intermetallic Mo₄Rh₅Zn (space group P4/mmm, no. 123)
functional: r²SCAN
resistivity times mean free path along worst axis: 13.6 ×10⁻¹⁶ Ω m²

Cu₂AgSiSe₄ (space group I4̄2m, no. 121)
functional: r²SCAN
resistivity times mean free path along worst axis: 28.2 ×10⁻¹⁶ Ω m²

intermetallic ZrCuIn₂ (space group P4/mmm, no. 123)
functional: r²SCAN
resistivity times mean free path along worst axis: 18.1 ×10⁻¹⁶ Ω m²

calcium palladium silicide (CaPd₄Si₂) (space group P4₂/mnm, no. 136)
functional: r²SCAN
resistivity times mean free path along worst axis: 14.4 ×10⁻¹⁶ Ω m²

intermetallic Sr₈RhPt₂ (space group C2/m, no. 12)
functional: r²SCAN
resistivity times mean free path along worst axis: 54.9 ×10⁻¹⁶ Ω m²

intermetallic TiIrGa₂ (space group Cmcm, no. 63)
functional: r²SCAN
resistivity times mean free path along worst axis: 28.7 ×10⁻¹⁶ Ω m²

intermetallic Mg₅ZnGa (space group P4/mmm, no. 123)
functional: r²SCAN
resistivity times mean free path along worst axis: 11.0 ×10⁻¹⁶ Ω m²

calcium indium silicide (Ca₂InSi₂) (space group Cmmm, no. 65)
functional: r²SCAN
resistivity times mean free path along worst axis: 21.5 ×10⁻¹⁶ Ω m²

intermetallic CaY₂ (space group P3̄m1, no. 164)
functional: r²SCAN
resistivity times mean free path along worst axis: 331 ×10⁻¹⁶ Ω m²

elemental tin (Sn) (space group I4/m, no. 87)
functional: r²SCAN
resistivity times mean free path along worst axis: 10.3 ×10⁻¹⁶ Ω m²

zirconium antimonide (Zr₅Sb) (space group C2/m, no. 12)
functional: r²SCAN
resistivity times mean free path along worst axis: 20.4 ×10⁻¹⁶ Ω m²

manganese palladium arsenide (MnPdAs) (space group Pnma, no. 62)
functional: r²SCAN
resistivity times mean free path along worst axis: 37.0 ×10⁻¹⁶ Ω m²
spin polarisation of current: 86 %

intermetallic BaPd₆Ag₆ (space group Immm, no. 71)
functional: r²SCAN
resistivity times mean free path along worst axis: 23.7 ×10⁻¹⁶ Ω m²

lanthanum palladium gallium silicide (LaPd₂GaSi) (space group P4/nmm, no. 129)
functional: r²SCAN
resistivity times mean free path along worst axis: 19.7 ×10⁻¹⁶ Ω m²

barium magnesium aluminum germanide (Ba₂MgAl₃Ge₄) (space group P4̄m2, no. 115)
functional: r²SCAN
resistivity times mean free path along worst axis: 254 ×10⁻¹⁶ Ω m²

Ti₃Se₃S (space group P6₃/m, no. 176)
functional: r²SCAN
resistivity times mean free path along worst axis: 63.6 ×10⁻¹⁶ Ω m²